Simulation summary

Zn₂GeS₄ (I4̄2m, No. 121) by r²SCAN -> mean atomic volume 21.2 A^3/atom
GaSnO₃Cl (R3̄, No. 148) by HSE06 -> computed band gap 3.55 eV
K₃BiSe₃ (P2₁3, No. 198) by HSE06 -> computed smallest direct gap 2.87 eV
Na₄(O₂)(OH)₂ (Cm, No. 8) by HSE06 -> computed smallest direct gap 3.92 eV